{"formula": "Fe5Ge6Te6", "sg": "P-3m1", "xc": "DFT-r2SCAN", "remark": "the magnetic order is undecided", "magnetic moment per atom [Bohr magnetons per atom]": 0.67}